gaseous Si(SiMe3)Cl2, name: dichloro(trimethylsilyl)silicon by r2SCAN-D4//ωB97X-D3(BJ) -> adiabatic IP 6.83 eV
gas-phase dissociation nacnac → CH3NC(CH3)CHCCH3 + NMe, parent molecule: the neutral radical of the N,N'-dimethyl-2,4-pentanediiminato ligand by B2GP-PLYP-D3(BJ)//ωB97X-D3(BJ) (remark: not checked against measurements; spin-contaminated) -> bond cleavage energy at 0 K 3.99 eV
an isolated pair of neutral In and Sb atoms, lowest electronic state found, classical scattering by the repulsive part of the potential, by centre-of-mass energy by scalar-relativistic LDA (remark: not checked against measurements) -> momentum transfer cross-section σmt at a collision energy of 100 eV 5.38 Å², momentum transfer cross-section σmt at a collision energy of 300 eV 3.56 Å², momentum transfer cross-section σmt at a collision energy of 1000 eV 2.04 Å², momentum transfer cross-section σmt at a collision energy of 3000 eV 1.10 Å²
ligand-transfer intermediate in the gas-phase reaction TaI5 + AlCl3 → TaClI4 + AlCl2I, singlet state, after bond formation but before bond cleavage by PBE0-D3(BJ)//ωB97X-D3(BJ) (remark: not checked against measurements) -> H − H(separated reactants) at 298 K -96.5 kJ/mol
anatase TiO2, (112) film at +1% biaxial strain, space group C2/c, the ideal anatase cell's axes a ≤ b, single domain at 0 K and fixed strain by GGA-PBEsol (remark: the same calculation in r2SCAN+rVV10 missed its lab check) -> mean static relative permittivity 54.7, static k value in the film thickness direction 53.7, total (electronic + ionic) dielectric constant along a 66.8, static εr along b 66.8, εc(0) 30.4
non-crystalline In–Ga–Zn oxide with [In]:[Ga]:[Zn] = 5:1:6, In atom (neighbours O at 2.04, 2.05, 2.07 and 2.17 Å; nearest metal Zn at 2.92 Å; 2.27 Å from the defect) at an O vacancy (charge +1; the missing O was bonded to 1 In and 2 Zn; nearest metals Zn at 1.9 Å, Zn at 1.9 Å, In at 2.3 Å, Zn at 2.8 Å and Zn at 3.1 Å) by HSE06 on r2SCAN geometries (remark: not checked against measurements; a learned potential made the glass; it may ionize in a larger cell; this method's Ga and In couplings were 30 to 70% too small in two measured radicals; the isotropic part lacks core polarization; this form is never the stable one in HSE06) -> isotropic hyperfine parameter a for In-115 219 MHz, A_min(¹¹⁵In) (hyperfine principal value of smallest magnitude) 205 MHz, A_mid(¹¹⁵In) (hyperfine principal value of intermediate magnitude) 207 MHz, largest-magnitude eigenvalue of the In-115 hyperfine matrix 245 MHz
*Co(CO)(NO) → *Co(NO) + *CO on the Si-terminated (111) facet of CoSi2 by r2SCAN+rVV10//rev-vdW-DF2 (remark: the same calculation in rev-vdW-DF2 missed its lab check; no saddle, as the path falls straight to the products) -> Ea along the proposed path (from the adsorbed reactant) 0.73 eV
non-crystalline In–Ga–Zn oxide with [In]:[Ga]:[Zn] = 2:2:1, O atom (of a hydroxyl; neighbours Zn at 2.08 Å (which has 4 O), Zn at 2.08 Å (5 O), In at 2.18 Å (5 O); H at 0.988 Å; 0.99 Å from the defect) at interstitial H (charge +1; as a hydroxyl; nearest metals Zn at 2.5 Å, Zn at 2.6 Å, Ga at 2.7 Å, In at 2.7 Å and In at 2.9 Å) by r²SCAN (remark: such values missed their lab check; a learned potential made the glass) -> ¹⁷O C_Q -5.05 MHz, asymmetry parameter of the nuclear quadrupole interaction 0.77
wurtzite GaN with Ca on 16.7% of the cation sites and Ti on 16.7% of the cation sites, (0001) film at +2% biaxial strain, one quasi-random Ga32Ca8Ti8N48 cell, single domain by r2SCAN+rVV10 (remark: not checked against measurements) -> e33 1.52 C m⁻², e31 -0.26 C m⁻², e15 -0.15 C m⁻², piezoelectric modulus e31,f of a laterally clamped film -0.98 C m⁻²
the gas-phase dissociation TaCl4(OSiMe3)⁺ (in loosely held pieces) → TaCl3(OSiMe3) + Cl⁺ by ωB97M-V//ωB97X-D3(BJ) (remark: not checked against measurements) -> 0 K dissociation energy 7.59 eV
Cl-doped Σ5 (210)[001] symmetric tilt grain boundary in bcc Mo, substitutional at Mo site, 1.13 solute atoms/nm² by r²SCAN -> nearest-neighbor Cl-Mo distance (shortest) 2.42 Å, net atomic charge of the Cl solute from Bader analysis -0.90 e, segregation-induced normal expansion of the grain boundary, relative to the undecorated boundary -0.01 Å
reaction NbCp(CO)2* → NbCp(CO)* + CO* on Si-terminated NbSi2(10-12) by harmonic transition-state theory on optB88-vdW//rev-vdW-DF2 (remark: the same calculation in rev-vdW-DF2 missed its lab check on barriers; the surface itself rearranges) -> log10(k1/s⁻¹), forward step, T = 200 °C 8.1, log10(k1/s⁻¹), forward step, T = 300 °C 9.0, log10(k1/s⁻¹), forward step, T = 400 °C 9.5, log₁₀(k_−1/s⁻¹), reverse step, per site with θ = 1 for each reacting adsorbate, T = 300 °C 3.5
LaNiAsO (No. 129), relaxed using the r2SCAN functional by r2SCAN + SOC -> specific Sharvin conductance, (001) plane 0.0352 ×10¹⁵ S/m², specific Sharvin conductance, (100) plane 0.564 ×10¹⁵ S/m², specific Sharvin conductance, (110) plane 0.535 ×10¹⁵ S/m², specific Sharvin conductance, (101) plane 0.506 ×10¹⁵ S/m², specific Sharvin conductance, (111) plane 0.505 ×10¹⁵ S/m²
dissociative electron ionisation of an isolated AcOH molecule into HOCO⁺, neutral CH3 and 2 outgoing electrons, parent molecule: acetic acid by r2SCAN-D4//ωB97X-D3(BJ) -> minimum energy thermochemically required for the reaction at 0 K 11.89 eV
non-crystalline In–Ga–Zn oxide with [In]:[Ga]:[Zn] = 1:3:2, Ga atom (bonded to 4 O; 3.72 Å from the defect) at an O vacancy holding two H (charge 0; as two H on metals; the missing O was bonded to 2 In, 1 Ga and 1 Zn; nearest metals In at 1.6 Å, Ga at 1.8 Å, Zn at 2.7 Å, In at 3.3 Å and Ga at 3.8 Å) by HSE06 on r2SCAN geometries (remark: such values missed their lab check; a learned potential made the glass; the structure isn't a minimum in HSE06; includes a lasting rearrangement of the glass) -> nuclear quadrupole coupling constant C_Q of ⁷¹Ga -19.7 MHz
CH3C(CH)CH* dissociation to CH2C(CH)CH* + H* over the hexagonal MoSi2(10-11) surface with Si termination by RPBE//rev-vdW-DF2 -> forward activation barrier from the adsorbed reactant 1.13 eV
Ru (0001), bare, reaction PhNMe2 → C8H10N* + H* (by C-H scission; PhNMe2 = N,N-dimethylaniline), surface cell area 1.01 nm² by RPBE//r2SCAN+rVV10 (remark: r2SCAN+rVV10 missed its lab check on barriers) -> ΔE‡ (from the adsorbed state) 0.84 eV, transition-state energy relative to the separated reactants 0.30 eV
gas-phase DEA reaction AsHBr + e⁻ → AsH⁻ + Br by ωB97M-V//ωB97X-D3(BJ) (remark: not checked against measurements) -> minimum energy thermochemically required for the reaction at 0 K 1.50 eV
CaF2 (No. 225), (1 1 0)-oriented surface, fluorite-type structure, 15.4 Å slab, with a stepped cut in a cell of 3.84 × 10.87 Å, for the Ca atom 0.18 Å below the outermost atom by r²SCAN -> QTAIM atomic charge 1.69 e, shortest Ca-F interatomic distance 2.22 Å
low-density amorphous InGaZnO4 (5.24 g/cm³), O atom (bonded to 2 In, 1 Ga and 1 Zn; to 1 In, 1 Ga and 2 Zn without the defect; 2.50 Å from the defect) at an O vacancy holding one H (charge +1; as H on metal; the missing O was bonded to 2 In and 1 Zn; nearest metals In at 2.0 Å, In at 2.1 Å, Zn at 2.2 Å, Zn at 3.1 Å and Ga at 3.2 Å) by r²SCAN (remark: not checked against measurements; a learned potential made the glass; without the cell's charged background, about 0.2 eV higher per unit of positive charge; with the core hole its sign may differ) -> initial-state chemical shift of the O 1s binding energy from its mean in the defect-free film 0.05 eV, initial-state ΔBE(O 1s) vs. the same atom without the defect 0.50 eV
gas-phase reaction TeCl(SH) → TeCl + SH by ωB97M-V//PBE0-D3(BJ) in PySCF (remark: not checked against measurements; spin-orbit coupling is treated only roughly) -> enthalpy of bond dissociation at 298 K 214.6 kJ/mol
amorphous Al2O3 with 7.2 OH per nm², reaction O-H* + BCl3 → O-BCl2* + HCl, 1.11 nm² cell by r2SCAN+rVV10 (remark: not checked against measurements; one patch of a glass that a learned potential made; other bonds change too; the slab has a lower form) -> reaction energy to the adsorbed products, relative to the separated reactants -1.71 eV, reaction energy from the separated reactants to the separated products -1.13 eV, energy required to desorb the gaseous product 0.58 eV
near-interface V_O in a Hf0.5Zr0.5O2/SiO2/Si(001) heterostructure, 2.6 Å into the amorphous SiO2 from interface 3, the second interface of SiO2 with Hf0.5Zr0.5O2, at a site bonded to 1 Hf + 1 Si by HISS (remark: one site in one model; the same calculation in HSE06 missed its lab check) -> (+2/+1) charge transition level above the Si VBM 0.48 eV, (+1/0) charge transition level above the Si VBM 0.58 eV
amorphous In2O3, O atom (bonded to 4 In at 2.09 to 2.25 Å), defect-free, quenched sample 4 by LAK on r2SCAN geometries (remark: such values missed their lab check; a learned potential made the glass) -> ¹⁷O C_Q -2.36 MHz